BaMo3(BO3)4 (space group C2) | r2SCAN+U | mean force-constant self-term for Ba 143 N/m | mean force-constant self-term for Mo 385 N/m | mean force-constant self-term for B 595 N/m | mean force-constant self-term for O 330 N/m
ZnGa2Se3S (space group P1) | r2SCAN meta-GGA | mean force-constant self-term for Zn 98 N/m | mean force-constant self-term for Ga 164 N/m | mean force-constant self-term for Se 138 N/m | mean force-constant self-term for S 143 N/m
Y2Co3Al9 (space group Cmcm) | r2SCAN meta-GGA | mean force-constant self-term for Y 163 N/m | mean force-constant self-term for Co 151 N/m | mean force-constant self-term for Al 137 N/m
Rb3Cu2Cl7 (space group Ccce) | r2SCAN+rVV10 | mean force-constant self-term for Rb 29 N/m | mean force-constant self-term for Cu 114 N/m | mean force-constant self-term for Cl 60 N/m
Ag2ZnSiTe4 (space group I-4) | r2SCAN+rVV10 | mean force-constant self-term for Ag 53 N/m | mean force-constant self-term for Zn 85 N/m | mean force-constant self-term for Si 175 N/m | mean force-constant self-term for Te 122 N/m
Ba3Ta2VO9 (space group P-3m1) | r2SCAN+U | mean force-constant self-term for Ba 111 N/m | mean force-constant self-term for Ta 498 N/m | mean force-constant self-term for V 228 N/m | mean force-constant self-term for O 188 N/m
Pd7Se2 (space group P21/c) | r2SCAN meta-GGA | mean force-constant self-term for Pd 93 N/m | mean force-constant self-term for Se 131 N/m
ordered In0.75Ga0.25P (space group P-43m) | r2SCAN meta-GGA | mean force-constant self-term for In 147 N/m | mean force-constant self-term for Ga 143 N/m | mean force-constant self-term for P 172 N/m
Cd4Be3Si3O12Te (space group P-43n) | r2SCAN meta-GGA | mean force-constant self-term for Cd 133 N/m | mean force-constant self-term for Be 248 N/m | mean force-constant self-term for Si 738 N/m | mean force-constant self-term for O 320 N/m | mean force-constant self-term for Te 123 N/m
perovskite holmium orthochromite | r2SCAN+U | mean force-constant self-term for Ho 235 N/m | mean force-constant self-term for Cr 382 N/m | mean force-constant self-term for O 215 N/m
RbScO2 (space group R-3m) | r2SCAN meta-GGA | mean force-constant self-term for Rb 74 N/m | mean force-constant self-term for Sc 222 N/m | mean force-constant self-term for O 143 N/m
Pt2NiGe (space group Fmmm) | r2SCAN meta-GGA | mean force-constant self-term for Pt 163 N/m | mean force-constant self-term for Ni 115 N/m | mean force-constant self-term for Ge 126 N/m
potassium orthomolybdate (space group C2/m) | r2SCAN meta-GGA | mean force-constant self-term for K 40 N/m | mean force-constant self-term for Mo 990 N/m | mean force-constant self-term for O 244 N/m
Ca4Bi2Te (space group I-42d) | r2SCAN+rVV10 | mean force-constant self-term for Ca 58 N/m | mean force-constant self-term for Bi 80 N/m | mean force-constant self-term for Te 59 N/m
Tl2SrO4 (space group Pnma) | r2SCAN meta-GGA | mean force-constant self-term for Tl 200 N/m | mean force-constant self-term for Sr 111 N/m | mean force-constant self-term for O 118 N/m
NiAs-type CoSe (space group P63/mmc) | r2SCAN meta-GGA | mean force-constant self-term for Co 93 N/m | mean force-constant self-term for Se 107 N/m
InGaVF6 (space group P312) | r2SCAN+U | mean force-constant self-term for In 23 N/m | mean force-constant self-term for Ga 358 N/m | mean force-constant self-term for V 250 N/m | mean force-constant self-term for F 118 N/m
Cu2MgSe2 (space group R-3m) | r2SCAN meta-GGA | mean force-constant self-term for Cu 50 N/m | mean force-constant self-term for Mg 70 N/m | mean force-constant self-term for Se 107 N/m
monoclinic titanium(II) oxide | r2SCAN+U | mean force-constant self-term for Ti 223 N/m | mean force-constant self-term for O 186 N/m
WTeSe (space group P-6m2) | r2SCAN+rVV10 | mean force-constant self-term for W 316 N/m | mean force-constant self-term for Te 191 N/m | mean force-constant self-term for Se 187 N/m
SrZnPdF6 (space group P312) | r2SCAN meta-GGA | mean force-constant self-term for Sr 119 N/m | mean force-constant self-term for Zn 175 N/m | mean force-constant self-term for Pd 239 N/m | mean force-constant self-term for F 93 N/m
Ag2MgF8 (space group P21/c) | r2SCAN meta-GGA | mean force-constant self-term for Ag 484 N/m | mean force-constant self-term for Mg 163 N/m | mean force-constant self-term for F 137 N/m
Mg2OSe (space group Pmmn) | r2SCAN meta-GGA | mean force-constant self-term for Mg 124 N/m | mean force-constant self-term for O 184 N/m | mean force-constant self-term for Se 102 N/m
BeCdSn2As4 (space group I-4) | r2SCAN+rVV10 | mean force-constant self-term for Be 104 N/m | mean force-constant self-term for Cd 105 N/m | mean force-constant self-term for Sn 167 N/m | mean force-constant self-term for As 153 N/m